Simulation summary

Task: estimate the DFT (PBEsol) result for Nb2AsP in Imm2, no. 44.
Answer: Voigt–Reuss–Hill shear modulus 108.0 GPa, polycrystalline Young's modulus (Hill) 272.4 GPa, Poisson's ratio νH in the Hill approximation 0.262, speed of sound (longitudinal, polycrystalline) 6.715 km/s, isotropic aggregate VS 3.815 km/s and Debye temperature from elastic constants 497.8 K

Q: What does DFT-LDA give for a sheet of MnNiCl2Br2 in C2/m (2 layers)?
A: The net magnetic moment μ is 1.17 Bohr magnetons per atom.